DFT results

| crystal | symmetry | method | rms displacement along one axis at 0 K (Sr) [Å] | rms displacement along one axis at 0 K (Ca) [Å] | rms displacement along one axis at 0 K (S) [Å] |
|---|---|---|---|---|---|
| Sr3CaS4 | P4/mmm | r2SCAN+rVV10 | 0.041 | 0.054 | 0.053 |